CaHfN2 in P63/mmc; DFT (r2SCAN); V/N 13.0 Å3/atom
ZrBi2(210) surface in #62; DFT (r2SCAN); work function φ 4.22 eV
Rh2ZnAl in #225; DFT (r2SCAN); computed energy gap 0.00 eV
Ti16Os16Ir16Ga15Ge in #121; DFT (r2SCAN); formation energy -0.71 eV per atom